CdZnSn2Sb4 [I-4] by HSE06, intrinsic part, bands filled at 300 K → spin Hall conductivity in HSE06 -2 ħ/e S/cm, spin Hall conductivity in HSE06 with the spin along its own flow 0 ħ/e S/cm
ZnSnSbAs [Cc, monoclinic] by HSE06, intrinsic part, bands filled at 300 K → spin Hall conductivity in HSE06 0 ħ/e S/cm, spin Hall conductivity in HSE06 with the spin along its own flow 1 ħ/e S/cm
BiPd2Te3 [P-3m1] by HSE06, intrinsic part, bands filled at 300 K → spin Hall conductivity in HSE06 -154 ħ/e S/cm, spin Hall conductivity in HSE06 with the spin along its own flow 81 ħ/e S/cm
HfGe2 [Cmcm, orthorhombic] by HSE06, intrinsic part, bands filled at 300 K → spin Hall conductivity in HSE06 -659 ħ/e S/cm, spin Hall conductivity in HSE06 with the spin along its own flow 150 ħ/e S/cm
WC-type NbN [P-6m2, hexagonal] by HSE06, intrinsic part, bands filled at 300 K → spin Hall conductivity in HSE06 -142 ħ/e S/cm, spin Hall conductivity in HSE06 with the spin along its own flow 226 ħ/e S/cm
CaBi2 [C2/m, monoclinic] by HSE06, intrinsic part, bands filled at 300 K → spin Hall conductivity in HSE06 342 ħ/e S/cm, spin Hall conductivity in HSE06 with the spin along its own flow 246 ħ/e S/cm
Hf2Zr2O [P4/mmm] by HSE06, intrinsic part, bands filled at 300 K → spin Hall conductivity in HSE06 -127 ħ/e S/cm, spin Hall conductivity in HSE06 with the spin along its own flow 25 ħ/e S/cm
PdTe5 [P2/m, monoclinic] by HSE06, intrinsic part, bands filled at 300 K → spin Hall conductivity in HSE06 50 ħ/e S/cm, spin Hall conductivity in HSE06 with the spin along its own flow 105 ħ/e S/cm
CaLa3Ir8 [R3m, rhombohedral] by HSE06, intrinsic part, bands filled at 300 K → spin Hall conductivity in HSE06 -201 ħ/e S/cm, spin Hall conductivity in HSE06 with the spin along its own flow 136 ħ/e S/cm
hexagonal Sb2Te by HSE06, intrinsic part, bands filled at 300 K → spin Hall conductivity in HSE06 307 ħ/e S/cm, spin Hall conductivity in HSE06 with the spin along its own flow 168 ħ/e S/cm
IrPdB [Fdd2, orthorhombic] by HSE06, intrinsic part, bands filled at 300 K → spin Hall conductivity in HSE06 266 ħ/e S/cm, spin Hall conductivity in HSE06 with the spin along its own flow 212 ħ/e S/cm